Calculated properties

lithium yttrium selenide (LiYSe₂) (No. 160) by PET-OMat-S (machine-learned potential) => lowest zone-center optical phonon frequency (negative if imaginary) 96.40 1/cm
V3PdN (Pm-3m) by PET-MAD-S 1.6 (machine-learned potential) => lowest zone-center optical phonon frequency (negative if imaginary) 180.8 1/cm
HgSnSrO₂Cl₂ (No. 8) by MACE-MPA-0 (machine-learned potential) => lowest zone-center optical phonon frequency (negative if imaginary) 58.25 1/cm
Zn3CdSSe2Te (P1), +1.6% uniaxial strain along [001] by DFT (PBEsol) => lowest zone-center optical phonon frequency (negative if imaginary) 56.87 1/cm
intermetallic Fe₅Co (No. 65), same cell size and shape as Fe₅Ir by PET-OMat-S (machine-learned potential) => lowest zone-center optical phonon frequency (negative if imaginary) 154.4 1/cm
ordered MgSe₀.₅Te₀.₅ (No. 166) by optB88-vdW => lowest zone-center optical phonon frequency (negative if imaginary) 77.47 1/cm
SrCO3 (Imm2) by MACE-MPA-0 (machine-learned potential) => lowest zone-center optical phonon frequency (negative if imaginary) 110.7 1/cm
titanium tin oxide (TiSn₂O₆) (No. 162) by DFT (PBEsol) => lowest zone-center optical phonon frequency (negative if imaginary) 77.30 1/cm, average high-frequency dielectric constant 5.965, mean long-wavelength refractive index 2.442, optical birefringence (extraordinary minus ordinary) 0.001
intermetallic TiNi₂In (No. 225) by DFT (r2SCAN) => lowest zone-center optical phonon frequency (negative if imaginary) 119.8 1/cm
Cs₃TeO₄Cl (No. 215) by DFT (r2SCAN) => lowest zone-center optical phonon frequency (negative if imaginary) 26.31 1/cm
SnPb₂STe₂ (No. 156), (0001)-plane biaxial strain: +1.6%, cell clamped out of plane by DFT (PBEsol) => lowest zone-center optical phonon frequency (negative if imaginary) -29.85 1/cm
In5AlAs6 (P3m1) by N12 => lowest zone-center optical phonon frequency (negative if imaginary) 29.40 1/cm
lead tin selenide (PbSnSe₂) (No. 160) by revPBE0 => lowest zone-center optical phonon frequency (negative if imaginary) 35.59 1/cm
ordered Zn₀.₅Mg₀.₅Se₀.₂₅Te₀.₇₅ (No. 160), ε_[112̄0] = -1%, uniaxial by hybrid DFT (HSE06) => lowest zone-center optical phonon frequency (negative if imaginary) 31.94 1/cm
Tl₃PS₃ (No. 160) by DFT (PBEsol) => lowest zone-center optical phonon frequency (negative if imaginary) 17.75 1/cm
Pt2Mo-type Ni₂V, ε_[001] = +1%, uniaxial by DFT (PBEsol) => lowest zone-center optical phonon frequency (negative if imaginary) 193.4 1/cm